Crystal	Space group	Case	Theory	Remark	Result
Mg2Si	Pnma	Ag substituting for Mg (12-fold site), 1 in 16	r²SCAN+SOC	doubtful: it includes the strain energy of another functional's geometry	substitution energy 0.33 eV
La$_6$Rh$_4$Pd	I-42m	-	DFT (r2SCAN)	-	density of states within about 0.4 eV of the Fermi level 0.615 states/eV per atom
TaNb$_4$Ge$_3$	I4/mcm	(101)-oriented surface, 9.1 Å film	hybrid DFT (HSE06)	-	density of states within about 0.2 eV of the Fermi level 0.411 states/eV per atom
Hf$_2$Te	-	(100)-oriented film, about 8 Å thick	hybrid DFT (HSE06)	-	density of states within about 0.2 eV of the Fermi level 0.603 states/eV per atom
Ge2Sb4STe7	Cm	neutral H interstitial, 42-atom cell, from the pure elements	DFT-PBEsol	doubtful: it includes the strain energy of another functional's geometry	formation energy 0.33 eV
TbGa2	P6/mmm	-	rev-vdW-DF2+U	-	net magnetic moment 2.07 μB/atom
MoCuAl$_4$	P4/mmm	point defect W$_{\mathrm{Mo}}$, 1 in 4	DFT-PBEsol	-	substitution energy 0.52 eV
Pb$_2$SnSe$_2$Te	P-3m1	point defect I$_{\mathrm{Te}}$, 1 in 4	rev-vdW-DF2	doubtful: it includes the strain energy of another functional's geometry	substitution energy -0.24 eV
CdHg$_3$SSe$_3$	Amm2	-	MACE-MPA-0 (machine-learned potential)	-	volume 29.9 Å³/atom
MgGa$_2$HfO$_6$	R3	neutral point defect Mg$_{\mathrm{Ga}}$ (site 1 of 2), 40-atom cell	DFT-PBEsol	-	net spin moment of the cell 0.999 μB; largest spin moment on one atom 0.094 μB
TiRuAgAl	I-4m2	-	DFT (r2SCAN)	-	volume 15.1 Å³/atom
In$_4$GaAs$_3$Sb$_2$	Cm	neutral point defect V$_{\mathrm{Sb}}$ (next to 1 Ga and 3 In), 30-atom cell	r²SCAN+D3(BJ)-ATM	doubtful: the moment doesn't fit the electron count, so bands are partly filled on this k-mesh	net spin moment of the cell 0.857 μB; largest spin moment on one atom 0.085 μB
Rb$_3$TaSe$_2$Po$_2$	Fmm2	-	hybrid DFT (HSE06)	-	calculated band gap 2.15 eV
Pb$_2$Sb$_2$O$_4$ICl	Amm2	-	DFT (r2SCAN)	-	transverse speed of sound in a polycrystal 1.756 km/s; elastic Debye temperature 211.3 K
MgGa$_2$SnO$_6$	R3	neutral point defect V$_{\mathrm{Mg}}$, 40-atom cell	DFT (r2SCAN)	-	net spin moment of the cell 2 μB; largest spin moment on one atom 0.331 μB
Cu2GeSeTe2	Imm2	(010) surface, 12.3 Å film	rVV10	-	work function 4.84 eV
Na$_6$OTe$_2$	P-3m1	neutral point defect V$_{\mathrm{Na}}$, 27-atom cell	DFT-PBEsol	doubtful: the moment doesn't fit the electron count, so bands are partly filled on this k-mesh	net spin moment of the cell 0.835 μB; largest spin moment on one atom 0.165 μB
K2AuI2Br3	P1	-	hybrid DFT (HSE06)	-	density 4.026 g/cm³; mean distance to the nearest neighbour 2.821 Å; lattice constant a 6.627 Å; lattice constant b 7.160 Å; lattice constant c 8.015 Å; mean distance from I to its nearest neighbour 2.891 Å
Sr2ZnO3	Pnma	Hg substituting for Zn, 1 in 8	DFT (r2SCAN)	-	calculated widest gap near the Fermi level 2.602 eV; calculated gap between filled and empty levels 2.602 eV
GeSbTe	Pnna	2D sheet, 2 layers	rev-vdW-DF2	-	cleavage energy 0.36 J/m2
Sr$_2$InAs$_2$	Cc	neutral point defect As$_{\mathrm{In}}$, 30-atom cell	DFT (r2SCAN)	-	density of states within about 0.4 eV of the Fermi level 0.145 states/eV per atom
MoAl	P4/nmm	-	DFT (r2SCAN)	-	volume 15.2 Å³/atom
W$_8$Mo	I4/mmm	neutral point defect N$_{\mathrm{i}}$, 27-atom cell	DFT (r2SCAN)	-	largest shift of a host atom 0.318 Å
Ba2Sr2P2O	I4/mmm	(100) surface, 9.6 Å film	hybrid DFT (HSE06)	-	calculated smallest direct gap 1.111 eV
Pt2B	P63/mmc	Li substituting for Pt, 25% Li	DFT (r2SCAN)	-	lattice constant a 3.060 Å; lattice constant c 9.615 Å; mean distance from the doped site to its 3 nearest neighbours 2.425 Å
In$_3$Te$_4$	R-3m	point defect Br$_{\mathrm{Te}}$ (3-fold site), 1 in 16	r²SCAN+D3(BJ)	doubtful	density of states within about 0.4 eV of the Fermi level 0.230 states/eV per atom
Ta$_{11}$Nb	C2/m	neutral point defect V$_{\mathrm{Ta}}$ (site 3 of 5), 36-atom cell	DFT (LDA)	-	density of states within about 0.4 eV of the Fermi level 1.294 states/eV per atom
MgMnAu$_2$	-	(110)-oriented film, about 9 Å thick, with Zn for the outermost Mg	hybrid DFT (HSE06)	-	calculated band gap 0.00 eV
V$_5$O$_{12}$	P1	neutral point defect Li$_{\mathrm{i}}$, 34-atom cell	r²SCAN+rVV10	-	net spin moment of the cell 3 μB; largest spin moment on one atom 0.725 μB
BaPdCuGa2	P4/nmm	(110) surface, 10.9 Å film	v2-sregTM	-	work function 3.26 eV
La$_2$Ir$_4$AlSn$_3$	P-4m2	neutral point defect H$_{\mathrm{i}}$, 30-atom cell, from the pure elements	r²SCAN+rVV10	doubtful: it includes the strain energy of another functional's geometry	formation energy -0.37 eV
Sr3SeTeS	C2/m, monoclinic	-	hybrid DFT (HSE06)	-	density 4.348 g/cm³; mean distance to the nearest neighbour 3.124 Å; lattice constant a 23.25 Å; lattice constant b 4.480 Å; lattice constant c 7.809 Å; β of the conventional cell 109.6 °